Calculated properties

reduced-density amorphous InGaZnO₄ (ρ = 5.24 g cm⁻³), Ga atom (neighbours O at 1.83, 1.83 and 1.88 Å; H at 1.59 Å; nearest metal Zn at 3.06 Å; 1.59 Å from the defect) at an O vacancy holding two H (charge 0; as two H on metals; the missing O was bonded to 2 Ga and 2 Zn; nearest metals Ga at 1.8 Å, Zn at 2.1 Å, Ga at 2.7 Å, Zn at 2.7 Å and Zn at 3.6 Å) by DFT-r2SCAN (remark: not checked against measurements; a learned potential made the glass; includes a lasting rearrangement of the glass; with the core hole its sign may differ) -> initial-state ΔBE(Ga 1s) vs. the Ga mean in the defect-free film 0.08 eV, Ga 1s binding energy shift in the initial-state approximation, relative to the same atom without the defect 0.09 eV